According to r2SCAN-D4//ωB97X-D3(BJ), gaseous GeBrI3 (name: bromotriiodogermane) (remark: not checked against measurements; probably a little low, as the bonds to iodine come out too short) has a vertical electron affinity EA_v of 1.83 eV and a VDE of the anion of 3.10 eV.